First-principles data

Within MACE-MPA-0 (machine-learned potential), Ni₉Rh₂Cr (P4/mmm, tetragonal) (remark: without LO-TO splitting) is found to have a highest zone-center phonon of 237 cm⁻¹.
Within PET-OMAD-S (machine-learned potential), WNb₆ (R-3, rhombohedral) (remark: without LO-TO splitting) is found to have a highest zone-center phonon of 193 cm⁻¹.
CoIn2TiO6 (R3) was studied in CHGNet 0.3.0 (machine-learned potential) (remark: without LO-TO splitting), where its highest zone-center phonon equals 581 cm⁻¹.
Within PBEsol, Bi₃CdMg₃Cs (Pmm2, orthorhombic) (remark: without LO-TO splitting) is found to have a highest zone-center phonon of 243 cm⁻¹.
NbPd (P2/m) was studied in MACE-MPA-0 (machine-learned potential) (remark: without LO-TO splitting), where its highest zone-center phonon equals 193 cm⁻¹.
Within MACE-MPA-0 (machine-learned potential), Y4PtAl3 (Pmm2) (remark: without LO-TO splitting) is found to have a highest zone-center phonon of 278 cm⁻¹.
Within HSE06, Sn₃InAg₄Ba₂ (P-4m2, tetragonal) (remark: without LO-TO splitting) is found to have a highest zone-center phonon of 148 cm⁻¹.
BiSnGa (I4mm, tetragonal) was studied in PBEsol (remark: without LO-TO splitting), where its highest zone-center phonon equals 116 cm⁻¹.